Simulation summary

* α-Al2O3, complex of an yttrium-on-aluminum substitution and a magnesium-on-aluminum substitution (Y_Al–Mg_Al), defect charge +2, electron spin 3/2, point symmetry ~C1: PBEsol on HSE06 geometries total net spin on aluminum atoms -0.03 electrons, total net spin on magnesium atoms 0.00 electrons, total net spin on oxygen atoms 3.00 electrons, total net spin on yttrium atoms 0.02 electrons
* wurtzite AlN in P63mc, Si on Al's site next to interstitial N, charge +1, spin 1/2, about Cs symmetry: HSE06 total net spin on aluminum atoms 0.05 electrons, total net spin on nitrogen atoms 0.94 electrons, total net spin on silicon atoms 0.01 electrons
* ordered Hf0.5Zr0.5O2 in Pc, complex of a scandium-on-hafnium substitution and an aluminum-on-zirconium substitution (Sc_Hf–Al_Zr), polar orthorhombic phase, alternating Hf/Zr (001) layers, charge state -1, S = 1/2, approximately C1 symmetry: r2SCAN on HSE06 geometries (remark: this charge is never the stable one) total net spin on aluminum atoms -0.01 electrons, total net spin on hafnium atoms 0.00 electrons, total net spin on oxygen atoms 1.03 electrons, total net spin on scandium atoms -0.01 electrons, total net spin on zirconium atoms -0.01 electrons